{"formula": "NbI5 + AlH(CH3)2 → NbHI4 + Al(CH3)2I (gas-phase ligand exchange)", "xc": "ωB97X-D3(BJ)", "S(products) − S(reactants) at 298 K and 1 bar [J/(mol K)]": 10.3, "zero-point energy correction to the reaction enthalpy [kJ/mol]": 5.8}